Simulation summary

rock-salt ScN (Fm-3m), (110) surface, 12.8 Å film; GGA-PBE; avg. NN distance r<sub>NN</sub> 2.151 Å; z<sub>max</sub> − z<sub>min</sub> of the slab's atomic positions 10.96 Å; min. internuclear distance 2.105 Å